Simulation summary

## La2CrMoO6 (space group P21/c), neutral O vacancy
r²SCAN results
neutral vacancy formation energy E_f for the highest-electronegativity element: 5.47 eV
change in net magnetic moment per vacancy: 0.00 μ_B